Calculated properties

[r2SCAN molecular dynamics] bare Si(111), with adatoms and rest atoms (2×2), one impact of a neutral 25 eV Ar atom, incident along the surface normal, on a trajectory passing 1.28 Å from the Si atom 1.3 Å below the top and 1.35 Å from the Si atom 1.8 Å below the top, substrate at 0 K, depth measured down from the topmost host atom, negative above it (remark: one trajectory, not a mean): kinetic energy of the slab (at 34.5 fs) = 6.04 eV, kinetic energy of the slab (at 45 fs) = 8.84 eV, kinetic energy of the slab (at 87.2 fs) = 6.29 eV, kinetic energy of the slab (at 165.2 fs) = 5.30 eV, kinetic energy of the slab (at 237.2 fs) = 5.02 eV, kinetic energy of the slab (at 288.2 fs) = 4.87 eV
[r2SCAN] β-Ga2O3 in C2/m, H–Ca defect pair (H_i–Ca_Ga), most favourable atomic arrangement for each defect charge (remark: not checked against measurements): relaxation volume (charge 0) = 13.2 Å³, slope of the formation energy with tensile biaxial strain in the (001) plane (charge 0) = -257 meV/%, slope of the formation energy with tensile strain under uniaxial stress along [100] (charge 0) = -81 meV/%
[r2SCAN on r2SCAN+rVV10 geometries] amorphous HfSiO4, reaction Si-O + CH3OH → Si-OCH3 + H-O of one molecule with one Si-O bond, at one 1.66 Å bond picked as typical, with the attacked Si bonded to 4 O, and the leaving O to 1 Si and 2 Hf at angles of 100° and 101° to the bond (remark: barely checked against measurements; a learned potential made the glass; other bonds change too; probably about 0.2 eV too low, to judge by coupled cluster on molecules; the search is unsure in glasses with a metal; the highest of 2 saddles; includes the molecule's move from another atom, where it may react more easily; a higher saddle may lie on the way): activation barrier (from the molecule's lowest state beside the bond) = 2.10 eV
[PBEsol on rescaled r2SCAN geometries] Au in Fm-3m, free-standing 0.71 nm thick (111) film, 3 atomic layers, with 6.8 Cl atoms/nm² adsorbed in an ordered layer on the top face, 300 K, current along [10-1] (remark: not checked against measurements; the adsorbed atoms are so close that they probably repel and overlap): ballistic conductance per width = 6.39 G₀/nm, ballistic conductance per cross-sectional area = 0.701 ×10¹⁵ S/m², ratio to the bulk's ballistic conductance per area = 0.763, ratio to the bulk's conductivity (at the same constant relaxation time) = 0.477, ratio to the clean film's ballistic conductance (along the same crystal direction) = 0.702
[PBEsol on rescaled r2SCAN geometries] CoSi2 in Fm-3m, cleavage through a sheet of F on Si sites in the (111) plane, fluorite-type structure, 2.05 F per nm² or 1 per 4 primitive cells of the plane, neutral cell, cut between atomic planes 1.53 Å apart, with Si outermost on both sides (remark: not checked against measurements): change in the rigid work of separation per F atom (from the pure crystal's) = -1.62 eV, peak traction (in rigid separation, estimated at r2SCAN's peak opening) = 25.3 GPa, relative change in the peak traction (from the pure crystal's, estimated at r2SCAN's peak opening) = -13.2 %
[r2SCAN] Si-site Al at the (101) twin boundary in the C54 phase of TiSi2, 1 solute atom per 0.80 nm², axes chosen with a < b < c (remark: not checked against measurements; the host has moments that may be an artifact): Rice-Wang change in the work of separation per solute atom (negative if embrittling) (solute at its most stable site on either fracture surface) = -0.19 eV, change in the work of separation per area (solute at its most stable site on either fracture surface) = -0.04 J/m², free-surface segregation energy from a substitutional site in bulk TiSi2 (negative if bound) (solute at its most stable site on either fracture surface) = -0.47 eV
[PBEsol on r2SCAN geometries] NbC in Fm-3m, Ga migration by the vacancy mechanism, on C's site, paired with a vacancy of C (remark: the same calculation in r2SCAN missed its lab check; the ideal crystal is unstable in this method): activation energy of diffusion at a fixed vacancy concentration = 2.84 eV
[detailed balance with unit sticking on r2SCAN+rVV10//rev-vdW-DF2] NiCl2 adsorbed on the Al-terminated NiAl(100) surface (remark: the same calculation in rev-vdW-DF2 missed its lab check on binding energies): log10 of the desorption rate constant in s⁻¹ (200 °C) = -39.3, log10 of the desorption rate constant in s⁻¹ (300 °C) = -29.5, log10 of the desorption rate constant in s⁻¹ (400 °C) = -22.6